DFT results

DFT (r2SCAN) gives an O vacancy with added 2 H near the interface of HfO2 on Si(001) (0.3 Å into the amorphous HfO2 from interface 1, the upper (001) face of Si against HfO2) (remark: one site in one model; the defect moves or rebonds away from this site; a nearby site is lower; the passivant doesn't stay bonded at the defect; its depth differs with its charge; not checked against measurements) a binding energy (positive if bound) relative to 2 separate atoms of interstitial H 6.9 Å into the amorphous HfO2 (Fermi level at the VBM of Si) of 0.43 eV.